Calculated properties

* SrIrSi (001) surface in P2₁3, film thickness 12.9 Å: HSE06 hybrid DFT vacuum work function 2.87 eV
* Ti₂Ge (101) surface in I4/mcm, film thickness 15.6 Å: DFT-LDA vacuum work function 3.72 eV
* CoTeBr in C2/m, sheet, 2 layers: r2SCAN meta-GGA valence band maximum below the vacuum level 5.37 eV
* InBi (101) surface in P4/nmm, film thickness 6.9 Å: r2SCAN meta-GGA (remark: doubtful) density of states within about 0.2 eV of the Fermi energy 0.163 states/eV per atom
* URh₂Ge₂ (100) surface in P4/nmm, film thickness 6.2 Å: DFT (PBEsol) (remark: not the ground state; doubtful: the cell's symmetry or starting geometry may have kept it from a lower structure) highest spin magnetic moment among all atomic sites 2.180 μ_B
* ScBi₂InO₆ in R3, Cd at the Bi position (site 2 of 2), substitution level 1/8: PET-OMat-S (machine-learned potential) substitution energy E_sub 0.79 eV
* GeSi8C in Imm2, neutral Si vacancy (site 2 of 8), 50-atom cell, from the pure elements: r2SCAN meta-GGA formation energy 2.02 eV
* LaZnSi in I41md, (110) surface, 6.0 Å film: HISS (remark: doubtful: it includes the strain energy of another functional's geometry) surface energy 1.17 J/m2
* Ta₄In (001) surface in I4/m, film thickness 6.9 Å: r²SCAN+SOC density of states within about 0.2 eV of the Fermi energy 0.795 states/eV per atom
* MgY3Pd2CuAl2 in Amm2: r2SCAN meta-GGA lattice parameter along the a axis 3.981 Å, unit cell dimension b 12.46 Å, unit-cell edge length c 7.318 Å, crystallographic density D_x 5.686 g/cm³, average nearest-neighbor distance 2.737 Å, minimum interatomic distance 2.576 Å
* LaNiCu2 in R3m, (11-20) surface, 8.2 Å film: r²SCAN+rVV10 vacuum work function 3.52 eV
* ScNbSi in P4/nmm, neutral Nb vacancy, 24-atom cell: HSE06 hybrid DFT (remark: doubtful: the average over energy may be far from the value at the Fermi level itself, and can even change the other way) density of states within about 0.4 eV of the Fermi energy 0.534 states/eV per atom